{"compound": "C20H20N4O18Tb2", "space_group": "P-1, No. 2", "method": "r²SCAN+rVV10", "mean Bader basin volume V_Bader of N [Å³]": 13.7, "mean Bader basin volume V_Bader of H [Å³]": 3.1, "mean Bader basin volume V_Bader of Tb [Å³]": 13.3, "mean Bader basin volume V_Bader of C [Å³]": 7.7, "mean Bader basin volume V_Bader of O [Å³]": 16.0}
{"compound": "calcium tungsten nitride (CaWN3)", "space_group": "C2/m, No. 12", "method": "r2SCAN", "mean Bader basin volume V_Bader of Ca [Å³]": 13.0, "mean Bader basin volume V_Bader of W [Å³]": 11.3, "mean Bader basin volume V_Bader of N [Å³]": 15.1}